Calculations on the reaction Mo(C6H6)2 → Mo(C6H6)* + C6H6* on bare W(110) surface (1.13 nm² cell) with rev-vdW-DF2//r2SCAN+rVV10 (remark: not checked against measurements; a structure isn't fully relaxed) yield a reaction energy from the separated reactants to the adsorbed products of -4.83 eV. With rev-vdW-DF2, we obtain for the reaction Ru(tmm)* + O* → Ru* + CH2C(CH2)CH2O* on Ru(10-15) (tmm: trimethylenemethane) (remark: this method puts whole depositions too far uphill) a reaction energy at infinite separation of the adsorbed species of 1.14 eV.